MgCr3Se4 [I4/mmm] | r2SCAN | G 45 GPa | elastic modulus (E) 112 GPa
MoSi2-type FeAl2 [I4/mmm] | r2SCAN | formation enthalpy -0.26 eV/atom [experiment: FeAl2 (P-1): formation enthalpy -81.59 kJ/mol (298 K)]